Crystal, Symmetry, System, Theory, Remark, Result
ordered TiPtS3Te0.5Se0.5, Cm, on the lattice of Sn2Pt2S6TeSe, r2SCAN+D3(BJ), -, mean nearest-neighbor separation 2.411 Å; ⟨d⟩ from the Ti site to its 6 NNs 2.536 Å
Ag3LiI4, I-42m, +2% biaxial strain in the (001) plane, HISS+SOC, -, calculated E_gap 3.17 eV
ordered Hg0.4Zn0.6S0.4Te0.6, R3m, +1.5% shear strain between [1-100] and [11-20], Stillinger-Weber (force field), without LO-TO splitting, top zone-centre optical mode 402 1/cm
RbTaSCl4, C2, "+2% biaxial strain in the (010) plane, other dimensions held", DFT-r2SCAN, -, static dielectric constant κ 6.8
BiAg3S4, I-42m, -, WC, -, N(E) within ~0.2 eV of EF 0.494 states/eV per atom
pseudocubic Si3P4, P-43m, -1.5% biaxial strain in the (110) plane, vdW-DF, -, V/N 19.5 Å³/atom
Al2BP3, I-4m2, -, DFT-HSE06, -, calculated E_gap 1.69 eV
Ba2Sb2O5, P21/c, -, LMBJ, -, electron band mass 0.69 m₀
orthorhombic zinc silicon nitride, -, "+1% biaxial strain in the (001) plane, other dimensions held", DFT-r2SCAN, -, mean nearest-neighbor separation 1.823 Å; shortest Zn–neighbor distance in the first coordination shell 2.047 Å; longest Zn–X distance (X = first-shell neighbor) 2.078 Å
W5Ta, Cmmm, -, MACE-MPA-0 (machine-learned potential), without LO-TO splitting, top zone-centre optical mode 204 1/cm
orthorhombic silicon disulfide, -, -, r2SCAN0, -, "calculated direct gap Eg,dir 5.219 eV"
MoPt5, P2/m, -, TPSS, -, calculated E_gap 0.00 eV
Au6Nb2Ta, R-3m, at 8 GPa, DFT-HSE06, -, calculated E_gap 0.00 eV
BaCaSr4In2O2, I4/mmm, +2.25% shear strain between [001] and [100], optB88-vdW, -, N(E) within ~0.2 eV of EF 0.827 states/eV per atom
ordered In0.25Ga0.75P0.75As0.25, R3m, -, GW (G0W0@HSE06), -, "calculated direct gap Eg,dir 1.443 eV"
SnSTe, P63mc, +1% uniaxial strain along [1-100], r2SCAN+D3(BJ), -, N(E) within ~0.2 eV of EF 0.181 states/eV per atom; ΔE vs. the undeformed cell 0.399 meV per atom; uniaxial stress (tension positive) 0.554 GPa
ordered Mg0.75Cd0.25S0.75Se0.25, Cm, -, r2SCAN+D3(BJ), -, hole effective mass mh* harmonically averaged over directions 0.669 m₀
In4PAs3, Pmm2, -, DFT-PBEsol, -, enthalpy of formation -0.20 eV/atom
Bi2CdSrCs2, P-4m2, -, SevenNet-l3i5 (machine-learned potential), -, enthalpy of formation -0.57 eV/atom
Y3In2Sc2N7, R3m, -, DFT-PBEsol, -, hole effective mass mh* harmonically averaged over directions 0.588 m₀; polycrystalline shear modulus in the Voigt-Reuss-Hill approximation 106.8 GPa; Young's modulus (Voigt–Reuss–Hill average) 268.1 GPa; elastic stiffness c11 349.0 GPa; elastic stiffness c12 109.5 GPa
LaOH, R-3m, on the lattice of AcOH, DFT-HSE06, -, calculated E_gap 4.07 eV
HfZnCu2S4, I-42m, +0.8% biaxial strain in the (001) plane, HSE12s+SOC, -, "calculated direct gap Eg,dir 2.510 eV"
ScLaSe2, R-3m, -, DFT-PBEsol, -, phonon-limited basal-plane resistivity at 300 K 25.28 μΩ-cm; phonon-induced electrical resistivity in the c direction at 300 K 22.35 μΩ-cm; electron-phonon coupling strength λ 0.441; electron mean free path at 300 K 5.627 nm
Ga4Ti2Lu, I4/mmm, +2.4% uniaxial strain along [001], DFT-PBEsol, without LO-TO splitting, top zone-centre optical mode 292 1/cm